DFT results

(110)-oriented W2Rh3Zn surface (space group #123), t_film = 7.8 Å by HSEsol → density of states within about 0.2 eV of the Fermi level 0.525 states/eV per atom
LaYBiTe (space group #160) by r2SCAN+SOC (remark: doubtful: it includes the strain energy of another functional's geometry) → formation energy -1.5 eV/atom
(010)-oriented LuSeO3F surface (space group #11), t_film = 13.8 Å by r2SCAN+D4 → calculated smallest direct gap 4.388 eV
InGa2P2Sb (space group #44) by HSEsol → electron effective mass 0.08 m_e
CaPdCuGa (space group #160) by DFT (PBEsol) → bulk modulus 61 GPa
Ca4GaP (space group #123), Al_Ga, Al doping level: 12.5% by HSE12 → density of states within about 0.4 eV of the Fermi level 0.242 states/eV per atom
LaRh6Sn4 (space group #187), Sb_Sn (9-fold site), substitution level 1/12 by PET-MAD-S 1.6 (machine-learned potential) → substitution energy -0.4 eV
(100)-oriented LaFe2PN surface (space group #63), t_film = 3.7 Å by r2SCAN+rVV10 → surface energy 1.9 J/m2
Hf4AuGeN2 (space group P-6m2) by HSEsol → calculated band gap 0.0 eV
HfMn4P2 (space group P42/mnm) by DFT (PBEsol) → density of states within about 0.4 eV of the Fermi level 0.917 states/eV per atom, shear modulus (Hill average) 118.6 GPa, Young's modulus (Hill average) 309.4 GPa, elastic constant C11 365.8 GPa, elastic constant C12 218.4 GPa, elastic constant C13 187.1 GPa
(100)-oriented NaMg2InSe4 surface (space group #121), t_film = 9.4 Å by r2SCAN+D3(BJ) → ionization potential 5.7 eV
Ti2NbGe (space group P21/m) by r2SCAN meta-GGA → volume 16 Å³/atom
CrRu2 (space group Pnma) by r2SCAN meta-GGA → density of states within about 0.4 eV of the Fermi level 0.828 states/eV per atom
Sr2ZrAlO6 (space group #139), N_O, substitution level 1/18 by r2SCAN meta-GGA → lattice constant a 5.621 Å, lattice constant c 7.941 Å, mean distance from the doped site to its 2 nearest neighbours 2.072 Å, change in volume per atom 0.591 %
Sc10Sn3Sb3 (space group #189), Sc_Sn^0, 32 atoms per supercell, pure elements as reference by DFT-LDA (remark: doubtful: it includes the strain energy of another functional's geometry) → formation energy 3.1 eV
Ba4MgIn (space group #123), Mg_Ba^0 (13-fold site), 24 atoms per supercell, pure elements as reference by DFT (PBEsol) → formation energy 0.7 eV
(010)-oriented Mg2RhNiSb2 surface (space group #72), t_film = 6.2 Å by r2SCAN meta-GGA → mean distance to the nearest neighbour 2.653 Å, distance between the film's outermost nuclei 3.391 Å, shortest distance between two atoms 2.636 Å
(001)-oriented ordered Cd0.8Hg0.2O surface (space group #87), t_film = 4.7 Å by HSE06 hybrid DFT (remark: doubtful) → calculated band gap 0.7 eV
ordered Ru2Si0.75Ge0.25 (space group #6) by PET-OMat-S (machine-learned potential) → shear modulus (Hill average) 98.23 GPa, Young's modulus (Hill average) 260.5 GPa, highest zone-centre vibration of the computed cell 367.5 cm⁻¹, energy of mixing from Ru2Si and Ru2Ge in the Pnma structure 3.585 meV/atom, Poisson's ratio (Hill average) 0.326, longitudinal speed of sound in a polycrystal 6.184 km/s
MnCo3Se4 (space group #215), Mn_Co^0, 32 atoms per supercell, pure elements as reference by PET-OMat-S (machine-learned potential) → formation energy 0.0 eV
PdCu4Sb (space group F-43m), Li substituting for Cu, 1 in 16 by DFT (PBEsol) → substitution energy -0.4 eV
WNi2Ru2 (space group #12) by r2SCAN meta-GGA → density of states within about 0.4 eV of the Fermi level 1.042 states/eV per atom, energy of mixing from WNi4 and WRu4 in the I4/m structure 39.87 meV/atom
AgBi2O3F (space group P21/m), (010) surface, 3.5 Å film by HSE06 hybrid DFT → calculated band gap 3.8 eV
V2WSi5Ge (space group #5) by vdW-DF3-opt1 (remark: doubtful: it includes the strain energy of another functional's geometry) → formation energy -0.3 eV/atom